With PBE, we obtain for a (112̄0)-oriented surface of K₄ZnP₂ (R3̄m) (13.9 Å thick layer) (remark: doubtful: it includes the strain energy of another functional's geometry) a surface energy σ of 0.4 J m⁻².

With SevenNet-0 (machine-learned potential), we obtain for the (11-20) surface of AlYO3 (P3m1) (9.9 Å film) a surface energy σ of -0.1 J m⁻².